Computed values

[TASK] ordered Ga0.75Al0.25BN2 [P3m1, No. 156], mercury replacing boron (site 1 of 4), Hg doping level: 6.25%: calculated largest energy gap near the Fermi level = 3.473 eV, calculated electronic gap between occupied and empty levels = 0.000 eV
[BEEF-vdW] ScCuSe2 [P3m1, No. 156], iodine replacing selenium (3-fold site), 1/18 substitution: calculated largest energy gap near the Fermi level = 0.902 eV, calculated electronic gap between occupied and empty levels = 0.000 eV